Simulation summary

r2SCAN with HSE06 band edges gives oxygen incorporated on the fluorine sublattice in cotunnite-type calcium fluoride (multiplicity 4, Wyckoff letter c, fractional position 0.48, 0.25, 0.84) a (2+/+) level relative to the valence band maximum of 1.03 eV, a (2+/+) level's depth below the conduction band minimum of 8.99 eV, a (+/0) level relative to the valence band maximum of 1.71 eV, a (+/0) level's depth below the conduction band minimum of 8.31 eV, a (0/-) level relative to the valence band maximum of 4.25 eV and a (0/-) level's depth below the conduction band minimum of 5.77 eV.
r2SCAN meta-GGA predicts that the Ba₂CuF₆ (110) surface [#64] (top layer F, then Ba) has a filled surface-state level above Ev of 0.18 eV, an unoccupied surface-state depth (Ec − Ess) of 0.53 eV and a tensile surface stress τ averaged over in-plane directions of 0.3 N/m.
r2SCAN with HSE06 band edges predicts that a silicon vacancy defect in zirconium silicate (ZrSiO₄) [#141] (Δμ at the growth limit of lowest defect ΔHf) has a defect formation energy ΔHD,q (q = +2, EF = EV) of 3.52 eV, a defect formation energy ΔHD,q (q = +1, EF = EV) of 4.66 eV, a defect formation energy ΔHD,q (q = 0, EF = EV) of 6.50 eV, a defect formation energy ΔHD,q (q = -1, EF = EV) of 8.95 eV and a defect formation energy ΔHD,q (q = -4, EF = EV) of 17.55 eV.
r2SCAN with HSE06 band edges predicts that antisite thulium on the tungsten sublattice in TmAcWO₆ [#149] has a PL band width W(300 K) for electron capture by the -2 state of 0.62 eV.
r2SCAN+rVV10 with HSE06 band edges predicts that a tellurium vacancy defect in Ga₂TeS₄ [#87] (remark: further charges may be stable) has a (0/2-) level relative to the valence band maximum of 0.39 eV and a (0/2-) level's depth below the conduction band minimum of 2.19 eV.
r2SCAN meta-GGA predicts that Ba₂LaCu₂CoO₇ [#47] has a magnetization M of 0.0 Bohr magnetons per atom.
r2SCAN+U gives the Ba₃MnSn₂O₉ (101̄0) surface [#164] (top layer a half layer of O, then BaMnO and, on the other side, top layer a half layer of O, then BaSnO, 2 O and BaSnO) a mean surface excess energy per unit area of 1.19 J m⁻², a filled surface-state level above Ev of 0.76 eV and an average tensile surface stress (τ11 + τ22)/2 of -0.7 N/m.
HSE06 hybrid DFT gives antisite oxygen on the nitrogen sublattice neighboring aluminum incorporated on the silicon sublattice in disilicon dinitride oxide (Si₂N₂O) [#36] a total spin moment for q = +1 of 1 Bohr magnetons and a total spin moment for q = 0 of 0 Bohr magnetons.
r2SCAN meta-GGA gives hafnium diffusing interstitially in orthorhombic yttrium fluoride [#62] (charge state +2) (remark: At the highest saddle the closed shell isn't the lowest electronic state) a ΔEm ([0 1 0] direction) of 1.29 eV and an upper-bound estimate of the three-dimensional migration energy barrier of 1.70 eV.
r2SCAN+U predicts that the Sr₂CrMoO₆ (201̄) surface [#12] (top layer a half layer of Cr, then 2 O, from the bulk band edges) has a conduction band minimum below the vacuum level of 2.4 eV.
r2SCAN+U gives a (101̄4) slab of molybdenum trifluoride (MoF₃) [#167] (top layer F, then MoF, from the bulk band edges) a conduction band minimum below the vacuum level of 3.1 eV.
r2SCAN meta-GGA predicts that the (001) surface of Be2SnGeP4 [I-4] (ending in half a plane of P over BeGe, from the bulk band edges) has a conduction band minimum below the vacuum level of 4.5 eV.
r2SCAN meta-GGA gives the SrAu₂Si₂ (101) surface [#139] (top layer Au, then Si) a work function of 4.8 eV.
HSE06 hybrid DFT gives the (10-1) surface of RbMnF4·H2O [C2/c] (ending in H over HO, from the bulk band edges) a conduction band minimum below the vacuum level of 3.5 eV.
PBE0 predicts that Si on Al's site next to a vacancy of O in α-Al2O3 [R-3c] (remark: Si_Al–v_O(-3) can rearrange into a lower defect; Si_Al–v_O can rearrange into a lower defect) has a (2-/3-) level relative to the valence band maximum of 7.83 eV.
r2SCAN+U predicts that a (101̄) slab of iron(II) oxide (FeO) [#15] (top layer FeO, then FeO, from the bulk band edges) has a conduction band minimum below the vacuum level of 2.4 eV.
PBE0 gives sulfur incorporated on the oxygen sublattice neighboring nitrogen incorporated on the oxygen sublattice in monoclinic hafnium oxide [#14] (remark: a level of N_O–S_O may be missing) a (+/-) level relative to the valence band maximum of 3.30 eV.
r2SCAN with HSE06 band edges predicts that an oxygen vacancy defect in CaGeSiO₅ [#15] (Wyckoff site 8f, x = 0.19, y = 0.43, z = 0.91, optimal growth conditions for forming this defect) has a defect formation energy ΔHD,q (q = +2, EF = EV) of -4.33 eV, a defect formation energy ΔHD,q (q = +1, EF = EV) of -0.17 eV, a defect formation energy ΔHD,q (q = 0, EF = EV) of 2.98 eV, a defect formation energy ΔHD,q (q = -1, EF = EV) of 8.30 eV and a defect formation energy ΔHD,q (q = -2, EF = EV) of 13.79 eV.
r2SCAN+rVV10 with HSE06 band edges predicts that an yttrium vacancy defect in YCuTe₂ [#156] (Δμ at the growth limit of lowest defect ΔHf) (remark: further charges may be stable) has a defect formation energy ΔHD,q (q = +1, EF = EV) of 1.95 eV, a defect formation energy ΔHD,q (q = -2, EF = EV) of 2.29 eV and a defect formation energy ΔHD,q (q = -3, EF = EV) of 2.48 eV.
r2SCAN+U gives the Bi₄CoAl₇O₁₈ (001) surface [#3] (top layer Bi (out of BiAl), then 2 O, Al (out of BiAl), O, O and Al₂O, from the bulk band edges) a conduction band minimum below the vacuum level of 2.8 eV.
r2SCAN meta-GGA predicts that the orthorhombic perovskite SrNbO₃ (001) surface (top layer 2 O, then O) has a tensile surface stress τ averaged over in-plane directions of 0.6 N/m.
r2SCAN with HSE06 band edges predicts that interstitial hydrogen in AGGS (AgGaGeS₄) [#82] has a PL FWHM (300 K, hole capture, initial charge -1) of 0.42 eV.
r2SCAN+rVV10 with HSE06 band edges predicts that a selenium vacancy defect in Sc₂GeSe₄ [#227] (Δμ at the growth limit of lowest defect ΔHf) has a ΔHf (EF = E_VBM + Eg/2) of 3.00 eV.
r2SCAN meta-GGA gives a random alloy of Fe1.5Rh0.5MnAl [I4mm] a site-averaged size of the atomic-sphere spin moment on iron of 2.61 Bohr magnetons, a site-averaged size of the atomic-sphere spin moment on rhodium of 0.07 Bohr magnetons and a site-averaged size of the atomic-sphere spin moment on manganese of 3.47 Bohr magnetons.
r2SCAN+rVV10 with HSE06 band edges predicts that interstitial hydrogen in LaPS₄ [#142] (remark: further charges may be stable) has a (+/-) level relative to the valence band maximum of 2.40 eV and a (+/-) level's depth below the conduction band minimum of 1.14 eV.
r2SCAN with HSE06 band edges predicts that Li on Zn's site in Ba3ZnON2 [P4/mmm] (in the growth that favours it most) has a defect formation energy ΔHD,q (q = 0, EF = EV) of 2.09 eV and a defect formation energy ΔHD,q (q = -1, EF = EV) of 2.09 eV.
r2SCAN+rVV10 predicts that a self-trapped hole (STH) in In₂TeSe₂ [#109] has a trapping energy E_trap of 0.02 eV, a level energy relative to the VBM (E − E_VBM) of 0.22 eV and a strain energy of the distorted lattice of 0.20 eV.
r2SCAN+rVV10 with HSE06 band edges predicts that iron incorporated on the silicon sublattice in SiSeS [#14] has a zero-phonon energy for electron capture at a centre of charge 0 of 2.44 eV, a reorganisation energy λ for electron capture by a centre of charge 0 of 0.37 eV, an average phonon energy ⟨ħω⟩ for electron trapping at a defect of charge 0 of 38 meV, a lower bound to the Huang-Rhys S factor for electron capture at a centre in charge state 0 of 9.7, a classical nonradiative multiphonon (NMP) barrier for electron capture in charge state 0 of 2.92 eV and a peak emission energy Eem for electron capture at charge 0 (if radiative) of 2.07 eV.
r2SCAN meta-GGA gives the Fe₁₄CoAl (111) surface [#65] (top layer Fe₇Al, then Fe₇Co and, on the other side, top layer Fe₇Co, then Fe₇Al) a mean surface excess energy per unit area of 2.48 J m⁻² and an average tensile surface stress (τ11 + τ22)/2 of 1.7 N/m.
HSE06 hybrid DFT gives manganese incorporated on the vanadium sublattice in Sr₂BiV₃O₁₁ [#2] (2i site at (0.14, 0.11, 0.84)) a (-/2-) level relative to the valence band maximum of 2.72 eV and a (-/2-) level's depth below the conduction band minimum of 1.33 eV.
HSE06 hybrid DFT gives the SnSbBS₄ (001) surface [#4] (top layer SbS, then BS, from the bulk band edges) an ionisation energy of 5.7 eV.
r2SCAN with HSE06 band edges gives lanthanum incorporated on the calcium sublattice in Ca₂ZrO₄ [#55] (remark: further charges may be stable) a 0–0 transition energy for hole capture starting from charge state 0 of 4.82 eV, an E_rel (h⁺ capture at q = 0) of 0.98 eV, a mean phonon energy of the q → q + 1 hole-capture transition with q = 0 of 65 meV, a lower bound on the Huang–Rhys factor S for hole capture in charge state 0 of 15.0, a ΔEb (classical, nonradiative hole capture, q = 0) of 3.77 eV and an emission maximum assuming radiative hole capture by a center of charge 0 of 3.84 eV.